Simulation summary

thermally activated rhodium ALD on (100)-oriented Rh with (η5-C5H5)Rh(η2-C2H4)2, O₃ and H₂ pulsed in that order (doses: 10 Pa for 2 s then 100 Pa for 10 s then 100 Pa for 10 s, with 5 s purges) was studied in a mean-field microkinetic model on optB88-vdW//rev-vdW-DF2 (worse than guessing on published processes) (remark: this model missed its lab check; the precursor already loosens a ligand as it lands; the model has no sink for the precursor's carbon, so any that stays limits growth; saturation is unsure, as dense layers rebuild the surface), where its lower limit of the ALD temperature window (scanned from 50 to 400 °C) equals 125 °C.